ThCr2Si2-type Co2LaSi2; HISS; electronic density of states near the Fermi level (within about 0.2 eV) 0.238 states/eV per atom
monoclinic VBi2CuO6 [C2/m], in the CuBi2MnO6 lattice; optB88-vdW; electronic density of states near the Fermi level (within about 0.2 eV) 0.484 states/eV per atom; spin polarisation of the electronic states near the Fermi level 25.19 %; largest atomic spin magnetic moment 0.565 Bohr magnetons
tetragonal AgZrHf [I4mm]; r2SCAN+SOC; electronic density of states near the Fermi level (within about 0.2 eV) 0.432 states/eV per atom; avg. Fermi velocity vF 4.511 10⁵ m/s
rhombohedral NiV3Ti2 [R-3m]; hybrid DFT (HSE06); electronic density of states near the Fermi level (within about 0.2 eV) 0.629 states/eV per atom
tetragonal Ir2Ru4NbTa [I4/mmm]; DFT (PBEsol); electronic density of states near the Fermi level (within about 0.2 eV) 0.918 states/eV per atom; Hill shear modulus 169.2 GPa; E_Hill 431.4 GPa; elastic stiffness c11 581.7 GPa; elastic stiffness c12 133.6 GPa; elastic stiffness c13 247.0 GPa
orthorhombic MoWTaHf [Pmmm], in the TiTaWMo lattice; DFT (PBEsol); electronic density of states near the Fermi level (within about 0.2 eV) 1.075 states/eV per atom; avg. Fermi velocity vF 5.642 10⁵ m/s; intraband plasma frequency ωp (isotropic average) 8.839 eV; ρ0λ averaged over transport directions 4.545 10⁻¹⁶ Ω m²
tetragonal NiTiSi [P4/nmm], in the ZrNiSi lattice; HISS+SOC; electronic density of states near the Fermi level (within about 0.2 eV) 0.287 states/eV per atom
tetragonal ZnCaBa [P4/mmm]; DFT-LDA; electronic density of states near the Fermi level (within about 0.2 eV) 0.861 states/eV per atom
BaSrCu2Si2 [P-3m1]; hybrid DFT (HSE06); electronic density of states near the Fermi level (within about 0.2 eV) 0.529 states/eV per atom
tetragonal ZnRuTi2 [P4/mmm]; hybrid DFT (HSE06); electronic density of states near the Fermi level (within about 0.2 eV) 0.247 states/eV per atom; avg. Fermi velocity vF 3.489 10⁵ m/s; Hill shear modulus 93.85 GPa; E_Hill 238.1 GPa; elastic stiffness c11 326.2 GPa; elastic stiffness c12 102.5 GPa
tetragonal SnInMg2Sr [I4mm]; optB88-vdW; electronic density of states near the Fermi level (within about 0.2 eV) 0.243 states/eV per atom
orthorhombic CoIrGeSi [Pmn21]; r2SCAN+rVV10; electronic density of states near the Fermi level (within about 0.2 eV) 0.472 states/eV per atom
cubic Cd3SrO4 [Pm-3m], in the SrCa3O4 lattice; AM05; electronic density of states near the Fermi level (within about 0.2 eV) 0.190 states/eV per atom
CaY3 [Pmm2]; DFT (PBEsol); electronic density of states near the Fermi level (within about 0.2 eV) 1.902 states/eV per atom; avg. Fermi velocity vF 2.042 10⁵ m/s; intraband plasma frequency ωp (isotropic average) 3.006 eV; ρ0λ averaged over transport directions 13.48 10⁻¹⁶ Ω m²; energy difference ΔE with respect to the P-6m2 phase 38.63 meV/atom
orthorhombic Mo2WTaC4 [Pmm2]; DFT (PBEsol); electronic density of states near the Fermi level (within about 0.2 eV) 0.390 states/eV per atom; Hill shear modulus 226.3 GPa; E_Hill 562.1 GPa; Poisson's ratio νH in the Hill approximation 0.242; longitudinal acoustic velocity (polycrystalline average) 7.444 km s⁻¹; vt (polycrystal) 4.343 km s⁻¹
MgAuCuGa [F-43m]; DFT (r2SCAN); electronic density of states near the Fermi level (within about 0.2 eV) 0.209 states/eV per atom; avg. Fermi velocity vF 13.18 10⁵ m/s
tetragonal AlZr2Mg2 [I4/mmm]; r2SCAN+rVV10+SOC; electronic density of states near the Fermi level (within about 0.2 eV) 0.596 states/eV per atom
orthorhombic SnNi5 [Cmmm]; rev-vdW-DF2; electronic density of states near the Fermi level (within about 0.2 eV) 1.415 states/eV per atom; largest atomic spin magnetic moment 0.024 Bohr magnetons
trigonal ScCa2S3 [P-3m1], in the Ca2YS3 lattice; DFT (PBEsol); electronic density of states near the Fermi level (within about 0.2 eV) 0.316 states/eV per atom
Ti2ZnN [P63/mmc]; AM05; electronic density of states near the Fermi level (within about 0.2 eV) 0.565 states/eV per atom
tetragonal Hf2As3S [P4mm]; DFT (PBEsol); electronic density of states near the Fermi level (within about 0.2 eV) 0.189 states/eV per atom; Hill shear modulus 63.47 GPa; E_Hill 163.4 GPa; elastic stiffness c11 188.8 GPa; elastic stiffness c12 115.6 GPa; elastic stiffness c13 72.98 GPa
gamma-molybdenum monocarbide [P-6m2], +2% (0001) biaxial strain, out-of-plane dimension fixed; DFT (r2SCAN); electronic density of states near the Fermi level (within about 0.2 eV) 0.210 states/eV per atom; avg. Fermi velocity vF 5.607 10⁵ m/s; strain energy per atom 21.00 meV/atom; average in-plane stress (tensile positive) 15.56 GPa
tetragonal Al3Cu3NbTa [P4mm], -1.5% (001) biaxial strain; hybrid DFT (HSE06); electronic density of states near the Fermi level (within about 0.2 eV) 0.333 states/eV per atom; strain energy per atom 5.011 meV/atom; average in-plane stress (tensile positive) -3.700 GPa
hexagonal Ni5Pt [P-6m2], +1.5% (0001) biaxial strain; HSEsol; electronic density of states near the Fermi level (within about 0.2 eV) 0.374 states/eV per atom; spin polarisation of the electronic states near the Fermi level -32.47 %; largest atomic spin magnetic moment 1.290 Bohr magnetons